Calculated properties

Formula, Space group, Functional, Result
tetragonal Cs2PuBr5Cl, I4mm, r²SCAN+rVV10, calculated band gap 1.18 eV
rhombohedral Ti2Co2Sn, R-3m, r2SCAN, "plasma energy 3.41 eV; root-mean-square Fermi velocity 3.26 ×10⁵ m/s; interconnect figure of merit ρλ 14.5 ×10⁻¹⁶ Ω m²; ωp,min 3.29 eV; highest plasma frequency ωp in any direction 3.48 eV; resistivity scaling figure of merit ρλ for the best axis 13.4 ×10⁻¹⁶ Ω m²"